Simulation summary

crystal	space group	system	method	result
magnesium tin oxide (MgSn3O4)	Cm, monoclinic	nanosheet, 2-layer stack	PBE+D3(BJ)	mean nearest-neighbour distance 2.105 Å; vertical height h between the lowest and highest atoms 19.76 Å; avg. interlayer spacing 11.45 Å
nickel aluminum arsenide (Ni2AlAs)	Pmn21, orthorhombic	(100) surface plane, 7.0 Å slab	GGA-PBE	mean nearest-neighbour distance 2.338 Å; slab thickness between the outermost nuclei 5.611 Å; min. internuclear distance 2.310 Å
W2Co2BP	Pmn21	(010) surface, 11.7 Å film	GGA-PBEsol	mean nearest-neighbour distance 2.212 Å; slab thickness between the outermost nuclei 11.45 Å; min. internuclear distance 2.036 Å
cubic Ag2O	Pn-3m	(111) surface, 5.4 Å film	GGA-PBEsol	mean nearest-neighbour distance 2.045 Å; slab thickness between the outermost nuclei 4.171 Å; min. internuclear distance 2.017 Å